First-principles data

GaRhSc (space group Pnma), at the lattice parameters of ScRhSi / r2SCAN / avg. NN distance r_NN: 2.549 angstrom / ⟨d⟩ from the Ga site to its 4 NNs: 2.451 angstrom